low-density amorphous structure of InGaZnO4 at 5.24 grams per cubic centimetre, O atom (neighbours Ga at 1.87 Å (which has 5 O), Zn at 1.96 Å (4 O), In at 2.10 Å (5 O)), sample 4, generated by quenching, no defect introduced, smeared by 1 eV, energy axis anchored to the peak position measured for ZnO by r2SCAN with a full core hole (remark: not checked against measurements; a learned potential made the glass) -> X-ray absorption cross-section σ at O K-edge peak 1 of 3 1.12 Mb, X-ray absorption cross-section σ at the 2nd of 3 O K-edge peaks 0.76 Mb, O K-edge absorption cross section at the 3rd of 3 peaks 0.45 Mb
amorphous In-Ga-Zn oxide (In:Ga:Zn = 2:1:1), O atom (neighbours Ga at 1.90 Å (which has 6 O), Zn at 2.02 Å (4 O), In at 2.12 Å (5 O), In at 2.29 Å (6 O)), defect-free, quenched sample 3, 1 eV broadening, energy scale calibrated to ZnO's measured peak by r2SCAN with a full core hole (remark: not checked against measurements; a learned potential made the glass) -> X-ray absorption cross-section σ at O K-edge peak 1 of 2 1.19 Mb, X-ray absorption cross-section σ at the 2nd of 2 O K-edge peaks 0.75 Mb
amorphous ternary oxide containing indium and gallium in a mole ratio of 3 to 1, O atom (of a hydroxyl; neighbours In at 2.22 Å (which has 6 O), In at 2.26 Å (6 O), In at 2.60 Å (7 O); H at 0.975 Å; 0.97 Å from the defect) at interstitial H (charge +1; as a hydroxyl; nearest metals In at 2.6 Å, In at 2.7 Å, In at 2.8 Å, Ga at 2.9 Å and In at 3.5 Å), convolved with a 1 eV broadening function, energies calibrated on the observed peak of ZnO by LAK with a full core hole on r2SCAN geometries (remark: not checked against measurements; a learned potential made the glass) -> X-ray absorption cross-section σ at O K-edge peak 1 of 2 1.31 Mb, X-ray absorption cross-section σ at the 2nd of 2 O K-edge peaks 0.98 Mb
amorphous InGaZnO_x (In/Ga/Zn molar ratio 10/1/1), O atom (neighbours In at 2.08 Å (which has 4 O), Zn at 2.09 Å (5 O), In at 2.11 Å (5 O), In at 2.52 Å (6 O)), sample 3, generated by quenching, no defect introduced, smeared by 1 eV, energy axis anchored to the peak position measured for ZnO by r2SCAN with half a core hole (remark: not checked against measurements; a learned potential made the glass) -> X-ray absorption cross-section σ at O K-edge peak 1 of 4 0.97 Mb, X-ray absorption cross-section σ at the 2nd of 4 O K-edge peaks 1.08 Mb, O K-edge absorption cross section at the 3rd of 4 peaks 0.52 Mb, O K-edge absorption cross section at the 4th of 4 peaks 0.45 Mb